Simulation summary

When an Al atom (bonded to 11 Ti at 2.81 to 2.97 Å; 3.1 Å from the defect's centre; 4.1 Å into the electrode from the electrode's other outer plane) at a Ti vacancy (4.1 Å into the electrode from the electrode's outer plane) in a stack of Ti<sub>3</sub>AlC(001)/m-HfO<sub>2</sub>(001)/Ti<sub>3</sub>AlC(001) stack is calculated with r²SCAN (remark: one small model of the interface; the stack's own moments are left out), the ground-state Bader charge of Al is -1.21 e.

We ran RPBE ΔSCF on r²SCAN+rVV10 geometries on a Mo atom (in C5MoO5; bonded to 5 C, and to 4 Cu of the surface) of reacted Mo(CO)6 (split into C5MoO5 (on Cu) and CO (on Cu)) on bare Cu(100) (coverage 0.99 per nm²) (remark: its lab check passed, but had no case like this; its calibration, in a metal, may not carry over; other products may be lower; less sure for a transition metal in a compound) and found that its Mo 3d5/2 core-level binding energy (CLBE, Fermi-level reference, aligned to one measured peak) is 228.00 eV.

When the reaction Hf* + F* + Ga(NMe2)3(g) → Hf(NMe2)* + GaF(NMe2)2(g) at a top Hf atom (originally bonded to 6 F) on (-111)-oriented HfF<sub>4</sub> surface (A = 1.78 nm² per surface cell) is calculated with HSE06-D3(BJ)//r²SCAN+rVV10 (remark: not checked against measurements), the reaction energy of the ligand's uptake is -0.01 eV.

When interstitial H near the interface of HfO2 on GaN(0001) (1.0 Å into the amorphous HfO2 from interface 1, the Ga face, (0001), of GaN against HfO2, bonded to 1 O at charge +1, bonded to 2 Hf at charge -1, Fermi level at the VBM of GaN, against H2 molecules) is calculated with HSE (remark: one site in one model; not converged with the cell's size; not checked against measurements), the formation energy of the defect with charge q = -1 is 2.99 eV.

When the Si<sub>B</sub>–V<sub>B</sub> center in zinc blende boron nitride (charge 0, spin 1, about Cs symmetry, nucleus: N with 3 B at 1.52 to 1.53 Å, with the most spin) is calculated with PBEsol on HSE06 geometries, the isotropic hyperfine parameter A<sub>iso</sub> of ¹⁴N is 18.6 MHz, the ¹⁴N anisotropic hyperfine constant b (A∥ = a + 2b) is 15.2 MHz, the e²Qq/h (¹⁴N) is 1.81 MHz and the Voronoi spin population of the atom is 0.577 electrons.

We ran r²SCAN on a free-standing (001) nanofilm (thickness 1.17 nm) of TaAs (tantalum arsenide) (I4<sub>1</sub>md, No. 109) (8-atomic-layer asymmetric slab, ordered N adsorption on the Ta-terminated top side at 8.4 × 10¹⁴ atoms/cm², 300 K, conduction along the low-conductance in-plane <100> axis) (remark: not checked against measurements) and found that its ballistic conductance per unit width for a Fermi level shift of -0.2 eV is 6.62 G₀/nm, its ballistic conductance per unit width for a Fermi level shift of -0.1 eV is 6.69 G₀/nm, its ballistic conductance per unit width for a Fermi level shift of +0.1 eV is 3.48 G₀/nm and its ballistic conductance per unit width for a Fermi level shift of +0.2 eV is 2.78 G₀/nm.

We ran r²SCAN+rVV10 on a shorted capacitor of tetragonal (P4mm) PbTiO3 (001) between Fe(001) electrodes (17 cation planes thick, ending in PbO, bcc Fe strained to fit the film, abrupt single-domain model, at the interface that the polarization points toward) (remark: not checked against measurements) and found that its areal density of O(film)–Fe(electrode) contacts is 6.6 per nm², its shortest distance from a film oxygen atom to an electrode iron atom is 2.21 Å, its ⟨d⟩ of O(film)–Fe(electrode) contacts is 2.21 Å, its areal density of Pb(film)–Fe(electrode) contacts is 6.6 per nm², its shortest distance from a film lead atom to an electrode iron atom is 2.56 Å and its ⟨d⟩ of Pb(film)–Fe(electrode) contacts is 2.56 Å.

We ran PBEsol ΔSCF on HSE06 geometries on a Ga atom (bonded to 3 O at 1.86 to 1.89 Å and 1 N at 1.93 Å; bonded to the added N; 0.4 Å into the amorphous InGaZn4O7 from the interface) at an O vacancy with added N (charge +1; 0.2 Å into the amorphous HfO2 from the interface) in a stack of amorphous InGaZn<sub>4</sub>O<sub>7</sub> with an amorphous HfO<sub>2</sub> overlayer (remark: atoms' shifts narrowly missed their lab check; one small model of the interface) and found that its Ga 2p core-level shift relative to the same atom in the defect-free structure is -0.04 eV, its Ga 2p ΔBE, initial-state part (with defect minus without, same atom) is 0.16 eV and its final-state component of the Ga 2p CLS vs. the same atom in the defect-free cell is -0.20 eV.